We ran SevenNet-0+D3(BJ) (machine-learned potential) on SnPtS4 in P-3m1 and found that its C44 is 13.20 GPa and its Poisson's ratio (Hill) is 0.319. We ran hybrid DFT (HSE06) on SrNiRuSiGe in C222_1 and found that its formation enthalpy is -0.62 eV atom⁻¹. We ran DFT (r2SCAN) on LuLiO2 in P6_3/mmc and found that its average volume per atom is 14.2 Å³ per atom. We ran DFT (r2SCAN) on AlCu in Cmcm and found that its bulk resistivity at room temperature is 5.3 micro-ohm cm. Experimentally, AlCu (body-centered orthorhombic) has a resistivity of 11.4 μΩ cm. When YScCu2O2Te2 in P4mm is calculated with DFT-PBEsol, the Voigt–Reuss–Hill shear modulus is 31.00 GPa, the VRH Young's modulus is 83.09 GPa, the C11 is 174.2 GPa, the C12 is 50.56 GPa and the C13 is 54.94 GPa. We ran PET-OMAD-S (machine-learned potential) on Sc3Ag2Zn3 in P-62m and found that its average volume per atom is 18.4 Å³ per atom. When K2Li2SeTe in P4mm is calculated with DFT (r2SCAN), the calculated Eg is 3.01 eV. We ran hybrid DFT (HSE06) on Sc3Ni2Zn in P4/mmm and found that its lowest Γ-point phonon frequency excluding acoustic modes (imaginary reported as negative) is 91.10 1/cm.